## orthorhombic IrPdCoNiSi$_{2}$ (Pmm2, orthorhombic)
r2SCAN+rVV10 results
theoretical bandgap: 0.00 eV